When the band of the C-H stretch of CH bonded to two C and Ir (mixed with the antisymmetric C-H stretch of CH2 bonded to two C; 5 modes per cell) at the reacting site after the step O-H* + Ir(EtCp)(cod) → O-Ir(cod)* + EtCpH (cod = 1,5-cyclooctadiene) on alpha-cristobalite SiO<sub>2</sub> (101) surface carrying 4.9 × 10¹⁴ single silanols/cm² (lateral cell size 1.6 nm²) is calculated with r2SCAN+rVV10 (remark: not checked against measurements; the product may have lower forms), the I<sub>IR</sub> per cell (E ⊥ surface) is 13 km/mol.